DFT results

When the gas-phase ion-pair formation e⁻ + Rh(C5Me5)(cod) → Rh(cod)⁺ + C5Me5⁻ + e⁻ (cod: 1,5-cyclooctadiene) is calculated with ωB97M-V//ωB97X-D3(BJ) (remark: not checked against measurements), the thermochemical threshold energy at 0 K is 8.64 eV. When a Cl atom (in Cl3Hf; bonded to Hf; one of 3 alike) of the adsorbed product of the step O-H* + HfCl4 → O-HfCl3* + HCl on a-SiO₂ with OH coverage of 4.1 nm⁻² (0.69 nm⁻² coverage) is calculated with r²SCAN ΔSCF on r²SCAN+rVV10 geometries (remark: not checked against measurements; one small patch, and a learned potential made the glass; the surface is metastable, as it has a lower form; the product may have lower forms), the core-level Cl 2p3/2 binding-energy shift (relative to Cl bonded to Hf in gaseous HfCl4) is -1.22 eV, the initial-state part of the Cl 2p3/2 shift (relative to Cl bonded to Hf in gaseous HfCl4) is -0.68 eV and the final-state (screening) part of the Cl 2p3/2 shift (relative to Cl bonded to Hf in gaseous HfCl4) is -0.54 eV.